DFT results

According to PBE, trigonal Mg2 Sb2 Sr1 (#164) has a hole mass (harmonic mean over directions) of 0.224 m_e. According to LDA, monoclinic S1 Se1 Sn4 Te2 (#6) (remark: doubtful) has a mean electron mass of 0.21 electron masses. At the vdW-DF-cx level, orthorhombic Ag1 Cu1 In1 Ni1 (#47) shows a lowest optical phonon at the zone centre (negative if imaginary) of 85.68 cm⁻¹. At the PBE level, a two-dimensional (2D) nanosheet of Mo1 Se4 W1 (remark: doubtful: the gap is so narrow that the bands may be crossed or inverted) shows a calculated band gap of 0.02 eV. According to AM05, MgTiO3 (P4mm) (remark: doubtful: the cell is unstable against strain in DFT) has an elastic constant C11 of 164.8 GPa, an elastic constant C12 of 31.21 GPa, an elastic constant C13 of 37.09 GPa, an elastic constant C33 of 64.34 GPa and an elastic constant C44 of -136.7 GPa. At the PBEsol level, cubic K1 O3 Sb1 (#221) (at 2 GPa) shows a density of states at the Fermi level of 0.111 states/eV per atom, a shear modulus (Hill average) of 119.9 GPa, a Young's modulus (Hill average) of 285.2 GPa, a Poisson's ratio (Hill average) of 0.189, a longitudinal speed of sound in a polycrystal of 7.491 km/s and a transverse speed of sound in a polycrystal of 4.638 km/s. According to PBE, monoclinic O4 Si1 Sn1 (#9) has a mean electron mass of 0.59 electron masses. At the WC level, cubic CsPbF3 (Pm-3m) (+1% biaxial strain in the (001) plane) (remark: without LO-TO splitting) shows a top optical phonon of 204 cm⁻¹. At the PBEsol level, NiMn (P4/mmm) (on the lattice of PtMn) shows a mean distance to the nearest neighbour of 2.679 Å and a mean distance from the Ni site to its 12 nearest neighbours of 2.700 Å. At the optB88-vdW level, tetragonal Hf2 Nb1 O8 Zr1 (#115) (remark: doubtful) shows a density of states within about 0.4 eV of the Fermi level of 0.262 states/eV per atom. At the PBEsol level, SnGe (C2/m) (+4.5% biaxial strain in the (010) plane) shows a lowest optical phonon at the zone centre (negative if imaginary) of 41.78 cm⁻¹. At the r²SCAN level, trigonal C2 Hf1 Si1 Ta2 (#164) (at 2.5 GPa) shows a density of states within about 0.2 eV of the Fermi level of 0.552 states/eV per atom. At the r²SCAN level, orthorhombic K2 Nb1 O6 Ta1 (#38) shows a lattice constant a of 7.971 Å, a lattice constant b of 5.676 Å, a lattice constant c of 5.687 Å, a density of 5.783 g/cm³ and a mean distance to the nearest neighbour of 2.103 Å. According to PBEsol, hexagonal Li1 Nb1 O2 (#194) (ε_biax = -0.5% in the (0001) plane) has a mean electronic relative permittivity of 8.550. At the PBEsol level, monoclinic Al6 Co1 Cu4 Ni1 (#10) shows a density of 5.678 g/cm³, a mean distance to the nearest neighbour of 2.470 Å, a lattice constant a of 4.790 Å, a lattice constant b of 4.732 Å, a lattice constant c of 6.888 Å and a β of the conventional cell of 90.39 °. According to PBEsol, orthorhombic Mn1 Rh1 Si1 (#62) has a density of states within about 0.4 eV of the Fermi level of 0.587 states/eV per atom, a spin polarisation near the Fermi level of -25.98 % and a largest spin moment on one atom of 3.180 μB.